A Ti_i center in monoclinic HfO2 (net spin 1 μB at charge -1 and 0 μB at charge -2) was studied in r²SCAN (remark: one charge would lose its carrier to a band; the host also self-traps holes; such values missed their lab check), where its emission width at 0 K (hole capture at charge -2) equals 0.41 eV.
A Fe_i center in 4H-SiC (net spin 3 μB at charge +1 and 2 μB at charge 0, in a metastable form at charge 0) was studied in HSE (remark: such values missed their lab check), where its emission width at 0 K (electron capture at charge +1) equals 0.33 eV and its emission width at 0 K (hole capture at charge 0) equals 0.40 eV.